Relaxed structures from a DFT study of Mn on Ga's site at the As core of the perfect 60° dislocation in GaAs (F-43m)

They can include metastable forms and reference structures, such as a clean host or a free molecule. Learned potentials proposed many of the starting structures, and made any amorphous part.

The defect in the dipole's cell (As288Ga287Mn, net moment 4.3 μB), relaxed in r2SCAN:
576
Lattice="18.9511 -19.7375 -0.8986 22.6495 19.7375 0.508 0 0 16.0337" pbc="T T T"
As 24.827 -0.431 -0.227
As 23.017 -3.708 0.012
Ga 18.337 -2.876 -0.006
Ga 25.323 -2.869 0.015
Ga 23.186 -6.173 0.141
As 16.099 -3.752 0.085
As 20.632 -16.861 0.21
Ga 23.011 -16.028 0.205
As 23.192 -13.561 0.235
As 25.611 -10.278 0.231
Ga 20.933 -9.455 0.222
As 20.878 -6.993 0.162
As 27.958 -6.916 0.207
Ga 16.272 -6.192 0.221
As 30.336 -3.432 0.19
Ga 16.119 -16.037 0.269
As 16.276 -13.582 0.328
Ga 25.564 -12.774 0.25
Ga 18.582 -12.743 0.266
As 18.627 -10.286 0.267
Ga 27.958 -9.437 0.271
Ga 30.3 -5.991 0.273
Ga 14.072 -9.479 0.385
As 14.015 -7.057 0.387
Ga 11.645 -2.999 0.408
As 11.14 -0.627 0.371
As 11.787 -10.288 0.512
Ga 32.873 -2.739 0.497
Ga 9.478 -6.362 0.62
As 7.164 -7.046 0.724
As 9.474 -3.982 0.746
As 40.42 -0.437 0.664
As 33.5 -0.318 0.747
Ga 35.91 0.443 0.695
As 36.458 2.867 0.841
Ga 5.16 -2.861 0.875
Ga 1.19 0.441 1.046
Ga 32.138 3.973 1.013
Ga 34.445 7.045 0.962
As 5.673 -0.451 1.068
Ga 8.07 0.34 1.058
As 8.728 2.711 1.123
As 32.131 6.361 1.063
As 29.903 3.113 1.152
Ga 27.562 7.08 1.239
Ga 29.816 10.285 1.164
Mn 11.268 3.398 1.313
As 11.315 6.009 1.25
Ga 13.619 6.929 1.326
As 13.663 9.454 1.276
As 27.523 9.5 1.257
Ga 16 10.276 1.349
Ga 25.328 13.588 1.34
Ga 25.449 3.745 1.416
As 18.403 6.149 1.409
As 25.314 6.19 1.353
Ga 20.706 6.98 1.404
As 20.667 9.443 1.376
Ga 22.97 10.28 1.35
As 23.025 12.737 1.38
As 16.065 12.765 1.355
Ga 18.422 13.559 1.397
As 25.495 16.038 1.42
As 16.254 2.836 1.467
As 23.215 2.861 1.508
Ga 18.551 3.681 1.495
As 18.619 16.023 1.459
Ga 20.992 16.864 1.466
As 14.437 -0.535 1.551
Ga 16.669 0.392 1.667
Ga 23.624 0.422 1.734
As 21.367 -0.439 1.752
As 28.277 -0.354 1.777
As 19.519 -3.715 2.022
Ga 21.797 -2.881 1.985
As 26.604 -3.655 2.064
Ga 14.931 -2.912 2.067
Ga 28.949 -2.769 2.123
Ga 30.27 0.907 2.076
Ga 19.529 -16.024 2.223
Ga 22.044 -12.738 2.24
As 22.097 -10.27 2.229
Ga 24.43 -9.457 2.224
As 17.424 -7.013 2.226
As 24.392 -6.978 2.161
Ga 19.703 -6.171 2.157
Ga 26.718 -6.136 2.188
As 17.194 -16.884 2.261
As 19.711 -13.565 2.263
Ga 15.182 -12.729 2.346
As 29.114 -10.303 2.301
Ga 17.488 -9.46 2.275
As 31.476 -6.883 2.309
As 15.202 -10.295 2.374
Ga 12.873 -6.257 2.407
As 12.748 -3.846 2.392
Ga 10.642 -9.518 2.539
Ga 33.852 -6.121 2.455
As 34.012 -3.636 2.508
As 10.616 -7.12 2.597
Ga 36.447 -2.863 2.57
As 36.966 -0.432 2.688
Ga 39.347 0.42 2.677
Ga 6.076 -6.202 2.753
Ga 8.464 -3.081 2.79
Ga 32.571 0.731 2.796
As 6.161 -3.773 2.854
Ga 35.462 3.789 2.864
As 35.54 6.212 2.945
As 2.258 -0.416 3.048
As 33.17 3.087 2.986
As 9.049 -0.717 3.073
Ga 4.634 0.437 3.078
As 5.169 2.863 3.116
Ga 7.616 3.602 3.116
Ga 30.996 7.119 3.09
As 30.966 9.52 3.146
Ga 28.764 3.909 3.172
As 7.768 6.103 3.157
As 28.717 6.316 3.227
Ga 10.155 6.904 3.207
As 12.729 2.687 3.323
As 14.875 6.115 3.348
As 24.112 9.458 3.347
Ga 12.486 10.32 3.257
Ga 26.393 10.31 3.277
As 26.427 12.745 3.327
As 26.601 2.917 3.426
As 21.882 6.16 3.413
Ga 17.195 6.961 3.398
Ga 24.16 7.008 3.361
As 17.178 9.442 3.361
Ga 19.504 10.262 3.38
As 19.57 12.729 3.398
Ga 21.898 13.564 3.394
Ga 24.427 16.89 3.441
Ga 13.187 0.263 3.469
As 19.771 2.858 3.526
Ga 15 3.62 3.452
Ga 22.043 3.703 3.497
As 22.093 16.023 3.461
As 17.901 -0.444 3.719
Ga 20.162 0.411 3.715
Ga 27.047 0.501 3.728
As 24.827 -0.431 3.781
As 23.017 -3.709 4.02
Ga 18.336 -2.876 4.003
Ga 25.323 -2.869 4.024
Ga 23.185 -6.173 4.149
As 16.097 -3.751 4.09
As 20.629 -16.861 4.224
Ga 23.007 -16.026 4.221
As 23.192 -13.559 4.245
As 25.611 -10.278 4.239
Ga 20.933 -9.455 4.23
As 20.877 -6.992 4.17
As 27.958 -6.914 4.219
Ga 16.271 -6.191 4.228
As 30.336 -3.432 4.199
Ga 16.119 -16.036 4.278
As 16.276 -13.582 4.337
Ga 25.564 -12.774 4.251
Ga 18.582 -12.742 4.274
As 18.627 -10.286 4.275
Ga 27.955 -9.434 4.283
Ga 30.3 -5.991 4.282
Ga 14.072 -9.478 4.393
As 14.013 -7.056 4.394
Ga 11.645 -3.007 4.416
As 11.144 -0.636 4.375
As 11.787 -10.287 4.52
Ga 32.873 -2.739 4.505
Ga 9.477 -6.364 4.628
As 7.164 -7.046 4.733
As 40.419 -0.437 4.674
Ga 35.91 0.443 4.704
As 9.472 -3.983 4.752
As 33.5 -0.318 4.756
As 36.457 2.867 4.85
Ga 5.173 -2.851 4.882
Ga 32.138 3.973 5.021
Ga 34.445 7.045 4.97
As 5.714 -0.438 5.075
Ga 8.148 0.343 5.061
Ga 1.189 0.441 5.058
As 8.831 2.75 5.126
As 32.13 6.361 5.071
As 29.903 3.113 5.159
As 11.319 5.997 5.247
Ga 27.562 7.08 5.248
Ga 29.815 10.285 5.172
Ga 11.409 3.435 5.26
Ga 13.651 6.914 5.328
As 13.657 9.442 5.282
As 27.523 9.5 5.266
Ga 25.332 13.592 5.348
Ga 25.449 3.745 5.424
As 18.406 6.152 5.416
As 25.314 6.19 5.362
Ga 20.709 6.982 5.413
As 20.669 9.445 5.385
Ga 15.998 10.268 5.356
Ga 22.972 10.282 5.359
As 23.028 12.74 5.388
As 16.062 12.759 5.363
Ga 18.421 13.555 5.405
As 25.505 16.043 5.428
As 16.28 2.835 5.488
As 23.215 2.861 5.517
Ga 18.571 3.686 5.512
As 18.618 16.021 5.468
Ga 20.991 16.863 5.475
As 14.462 -0.549 5.575
Ga 16.689 0.389 5.684
Ga 23.625 0.422 5.742
As 21.369 -0.44 5.76
As 28.277 -0.355 5.785
As 19.52 -3.716 6.029
Ga 21.798 -2.881 5.993
As 26.604 -3.655 6.073
Ga 14.938 -2.929 6.082
Ga 28.948 -2.77 6.131
Ga 30.27 0.906 6.084
Ga 19.528 -16.023 6.234
Ga 22.045 -12.736 6.249
As 22.096 -10.269 6.237
Ga 24.429 -9.458 6.232
As 17.423 -7.013 6.233
As 24.392 -6.979 6.17
Ga 19.703 -6.171 6.165
Ga 26.718 -6.136 6.198
As 17.192 -16.884 6.271
As 19.711 -13.565 6.272
As 29.12 -10.323 6.302
Ga 17.487 -9.459 6.283
As 31.475 -6.889 6.317
Ga 15.182 -12.729 6.354
As 15.201 -10.294 6.382
Ga 12.873 -6.261 6.416
As 12.749 -3.849 6.4
Ga 10.641 -9.518 6.547
Ga 33.851 -6.125 6.463
As 34.011 -3.638 6.516
As 10.615 -7.121 6.605
Ga 36.446 -2.864 6.579
As 36.965 -0.433 6.697
Ga 39.346 0.419 6.687
Ga 6.076 -6.202 6.761
Ga 8.465 -3.087 6.798
Ga 32.571 0.731 6.804
As 6.161 -3.772 6.863
Ga 35.46 3.79 6.872
As 33.169 3.088 6.995
As 35.539 6.212 6.953
As 9.052 -0.721 7.094
As 2.271 -0.414 7.053
Ga 4.653 0.438 7.077
As 5.206 2.864 7.112
Ga 7.666 3.614 7.131
Ga 30.996 7.119 7.098
Ga 28.765 3.909 7.18
As 7.765 6.108 7.167
As 28.717 6.316 7.235
Ga 10.15 6.879 7.234
As 30.966 9.52 7.154
As 12.678 2.707 7.335
Ga 12.488 10.313 7.266
Ga 26.394 10.31 7.286
As 26.427 12.745 7.336
Ga 13.158 0.244 7.448
As 26.602 2.917 7.434
Ga 14.998 3.632 7.439
As 14.88 6.12 7.363
As 21.884 6.161 7.422
Ga 17.205 6.962 7.407
Ga 24.161 7.009 7.37
As 17.178 9.442 7.37
As 24.113 9.459 7.356
Ga 19.505 10.262 7.389
As 19.571 12.729 7.407
Ga 21.899 13.565 7.402
Ga 24.433 16.892 7.447
As 19.78 2.857 7.539
Ga 22.049 3.705 7.508
As 22.097 16.023 7.469
As 17.909 -0.446 7.734
Ga 20.169 0.41 7.726
Ga 27.048 0.501 7.736
As 24.828 -0.431 7.789
As 23.018 -3.709 8.027
Ga 18.341 -2.879 8.013
Ga 25.323 -2.868 8.032
As 16.102 -3.756 8.103
As 20.643 -16.86 8.226
Ga 23.029 -16.028 8.221
As 25.611 -10.279 8.248
Ga 20.932 -9.454 8.238
As 20.877 -6.992 8.178
As 27.959 -6.923 8.224
Ga 16.273 -6.195 8.238
Ga 23.185 -6.174 8.157
As 30.335 -3.435 8.207
Ga 16.115 -16.036 8.285
As 16.275 -13.581 8.344
As 23.194 -13.56 8.252
Ga 25.564 -12.773 8.268
Ga 18.581 -12.741 8.282
As 18.626 -10.286 8.282
Ga 27.959 -9.447 8.289
Ga 30.3 -5.995 8.29
Ga 14.072 -9.479 8.401
As 14.014 -7.057 8.403
Ga 11.647 -3.015 8.426
As 11.14 -0.643 8.396
As 11.787 -10.288 8.529
Ga 32.872 -2.741 8.513
Ga 9.477 -6.364 8.637
As 7.163 -7.046 8.741
As 40.424 -0.437 8.68
Ga 35.907 0.443 8.712
As 9.471 -3.983 8.762
As 33.498 -0.319 8.764
Ga 5.173 -2.851 8.892
As 36.454 2.866 8.857
Ga 32.138 3.973 9.03
Ga 34.445 7.045 8.979
As 5.711 -0.437 9.086
Ga 8.142 0.336 9.081
Ga 1.197 0.442 9.062
As 32.13 6.361 9.08
As 8.825 2.746 9.154
As 29.903 3.113 9.168
Ga 29.816 10.285 9.181
Ga 11.368 3.448 9.293
As 11.317 6 9.271
Ga 13.654 6.915 9.346
Ga 27.562 7.08 9.256
As 13.657 9.441 9.294
As 27.523 9.5 9.274
Ga 25.453 3.746 9.433
As 18.406 6.151 9.427
As 25.315 6.191 9.37
Ga 20.71 6.981 9.422
As 20.669 9.444 9.393
Ga 15.999 10.267 9.366
Ga 22.972 10.282 9.367
As 23.028 12.739 9.397
As 16.062 12.758 9.372
Ga 18.421 13.555 9.414
Ga 25.332 13.592 9.356
As 25.505 16.043 9.437
As 16.262 2.833 9.487
As 23.221 2.861 9.526
Ga 18.562 3.685 9.514
As 18.619 16.02 9.476
Ga 20.993 16.863 9.482
As 14.452 -0.542 9.57
Ga 16.683 0.387 9.689
As 21.373 -0.441 9.77
As 28.277 -0.355 9.793
Ga 23.628 0.422 9.752
As 19.523 -3.718 10.039
Ga 21.8 -2.882 10.002
As 26.604 -3.656 10.079
Ga 14.935 -2.925 10.088
Ga 28.948 -2.77 10.139
Ga 30.27 0.906 10.093
Ga 19.527 -16.023 10.233
As 22.096 -10.269 10.244
Ga 24.429 -9.458 10.242
As 17.425 -7.017 10.242
As 24.392 -6.979 10.177
Ga 19.704 -6.173 10.174
Ga 26.718 -6.137 10.202
As 17.192 -16.884 10.274
As 19.711 -13.565 10.278
Ga 22.044 -12.736 10.256
As 29.119 -10.323 10.314
Ga 17.488 -9.462 10.292
As 31.475 -6.889 10.326
Ga 15.182 -12.729 10.362
As 15.202 -10.295 10.391
Ga 12.874 -6.263 10.425
As 12.75 -3.851 10.412
Ga 33.851 -6.125 10.472
As 34.011 -3.638 10.524
Ga 10.642 -9.519 10.556
As 10.616 -7.121 10.614
Ga 36.446 -2.864 10.586
As 36.965 -0.433 10.703
Ga 39.346 0.419 10.691
Ga 6.076 -6.202 10.77
Ga 8.464 -3.088 10.809
Ga 32.57 0.731 10.813
As 6.161 -3.773 10.873
Ga 35.46 3.789 10.881
As 33.169 3.088 11.004
As 35.539 6.211 10.962
As 9.046 -0.722 11.114
As 2.269 -0.414 11.061
Ga 4.651 0.439 11.09
As 5.204 2.864 11.124
Ga 30.996 7.119 11.107
Ga 7.664 3.614 11.164
Ga 28.765 3.909 11.19
As 7.765 6.108 11.182
As 28.717 6.316 11.244
As 30.966 9.52 11.163
As 12.673 2.706 11.33
Ga 10.149 6.879 11.264
Ga 12.488 10.314 11.279
Ga 26.394 10.31 11.294
As 26.427 12.745 11.344
As 26.603 2.916 11.444
Ga 14.994 3.631 11.448
As 14.879 6.119 11.377
As 21.884 6.16 11.431
Ga 17.204 6.962 11.418
Ga 24.161 7.009 11.378
As 17.178 9.442 11.38
As 24.113 9.458 11.364
Ga 19.505 10.262 11.398
As 19.57 12.729 11.415
Ga 21.899 13.565 11.41
Ga 13.158 0.241 11.454
As 19.778 2.856 11.54
Ga 22.048 3.704 11.512
As 22.096 16.023 11.477
Ga 24.432 16.891 11.456
As 17.907 -0.447 11.739
Ga 20.167 0.409 11.732
Ga 27.049 0.5 11.746
As 24.829 -0.432 11.799
As 23.018 -3.709 12.037
Ga 18.34 -2.88 12.02
Ga 25.324 -2.87 12.04
As 16.103 -3.759 12.107
As 20.628 -16.861 12.229
Ga 23.005 -16.025 12.221
Ga 20.933 -9.455 12.247
As 20.878 -6.993 12.187
As 27.958 -6.915 12.23
Ga 16.274 -6.197 12.245
Ga 23.186 -6.174 12.166
As 30.335 -3.432 12.215
Ga 16.119 -16.037 12.292
As 23.191 -13.559 12.259
Ga 25.564 -12.772 12.285
Ga 18.582 -12.743 12.29
As 18.627 -10.287 12.292
As 25.61 -10.277 12.256
Ga 27.956 -9.435 12.296
Ga 30.3 -5.991 12.298
As 16.276 -13.582 12.352
Ga 14.072 -9.48 12.41
As 14.015 -7.058 12.413
Ga 11.647 -3.015 12.437
As 11.14 -0.642 12.407
As 11.787 -10.288 12.537
Ga 32.873 -2.74 12.521
Ga 9.477 -6.365 12.645
As 7.163 -7.047 12.75
As 40.419 -0.437 12.687
Ga 35.91 0.443 12.719
As 9.471 -3.985 12.772
As 33.5 -0.318 12.772
Ga 5.171 -2.851 12.902
As 36.457 2.867 12.865
Ga 32.138 3.973 13.039
Ga 34.445 7.044 12.987
As 5.709 -0.438 13.096
Ga 8.139 0.344 13.1
Ga 1.189 0.441 13.067
As 32.131 6.361 13.088
As 8.826 2.749 13.178
As 29.903 3.113 13.178
Ga 29.815 10.284 13.189
Ga 11.406 3.432 13.33
As 11.316 5.996 13.292
Ga 27.562 7.08 13.265
As 13.656 9.442 13.304
As 27.522 9.499 13.282
Ga 25.45 3.745 13.441
As 18.405 6.151 13.437
As 25.314 6.19 13.379
Ga 13.648 6.915 13.363
Ga 20.708 6.981 13.43
As 20.669 9.444 13.402
Ga 15.998 10.268 13.376
Ga 22.972 10.282 13.376
As 23.027 12.739 13.405
As 16.062 12.759 13.381
Ga 18.42 13.555 13.422
Ga 25.331 13.592 13.365
As 25.504 16.043 13.445
As 16.272 2.835 13.489
As 23.216 2.861 13.534
Ga 18.566 3.684 13.516
As 18.617 16.02 13.484
Ga 20.991 16.863 13.49
As 14.456 -0.554 13.571
Ga 16.681 0.388 13.693
As 21.369 -0.44 13.778
As 28.278 -0.355 13.802
Ga 23.625 0.422 13.76
As 19.521 -3.717 14.047
Ga 21.798 -2.881 14.01
As 26.605 -3.655 14.089
Ga 14.938 -2.93 14.091
Ga 28.949 -2.769 14.148
Ga 30.271 0.906 14.102
Ga 19.529 -16.024 14.245
As 24.392 -6.979 14.186
Ga 19.704 -6.172 14.183
Ga 26.719 -6.136 14.212
As 17.193 -16.884 14.285
As 19.711 -13.565 14.288
Ga 22.044 -12.738 14.265
As 22.097 -10.27 14.254
As 29.115 -10.306 14.314
Ga 17.488 -9.461 14.301
Ga 24.43 -9.457 14.251
As 17.424 -7.014 14.252
As 31.476 -6.883 14.333
Ga 15.183 -12.73 14.371
As 15.202 -10.295 14.4
Ga 12.874 -6.261 14.434
As 12.751 -3.85 14.422
Ga 33.852 -6.122 14.48
As 34.012 -3.636 14.532
Ga 10.642 -9.519 14.564
As 10.616 -7.121 14.623
Ga 36.447 -2.863 14.595
As 36.966 -0.432 14.713
Ga 39.347 0.419 14.701
Ga 6.075 -6.204 14.778
Ga 8.462 -3.086 14.817
Ga 32.572 0.731 14.821
As 6.159 -3.775 14.881
Ga 35.462 3.789 14.889
As 33.171 3.088 15.012
As 35.54 6.211 14.97
As 9.035 -0.723 15.129
As 2.257 -0.416 15.067
Ga 4.632 0.438 15.091
As 5.166 2.864 15.118
Ga 30.996 7.119 15.115
Ga 7.609 3.604 15.169
Ga 28.764 3.909 15.198
As 7.768 6.104 15.189
As 30.966 9.52 15.171
As 28.717 6.316 15.252
Ga 10.156 6.901 15.288
Ga 12.486 10.321 15.287
Ga 26.393 10.309 15.302
Ga 13.155 0.272 15.431
As 12.689 2.705 15.365
Ga 14.978 3.62 15.435
As 14.873 6.117 15.389
As 21.882 6.16 15.439
Ga 17.194 6.96 15.426
Ga 24.16 7.008 15.387
As 17.178 9.442 15.389
As 24.112 9.457 15.373
Ga 19.504 10.262 15.406
As 19.57 12.729 15.424
As 26.426 12.744 15.353
Ga 21.898 13.564 15.418
As 26.601 2.917 15.452
Ga 22.043 3.703 15.522
As 22.093 16.023 15.485
Ga 24.427 16.89 15.463
As 19.771 2.857 15.551
As 17.901 -0.444 15.748
Ga 20.162 0.411 15.74
Ga 27.048 0.501 15.754
